Crystal  Space group  Case  Method  Calculated bandgap [eV]
Ta2W2MoS10  Cm  sheet, 2 layers  r2SCAN+D3(BJ)  0.0